DFT results

DFT-PBEsol predicts that Lu_Gd in cubic Laves phase Ir2Gd (1 out of 8) has a substitution energy of 0.03 eV.
DFT-r2SCAN gives the (101) Ni5FeMn4 surface (P4/mmm) (10.7 Å slab) a surface energy of 2.16 J/m².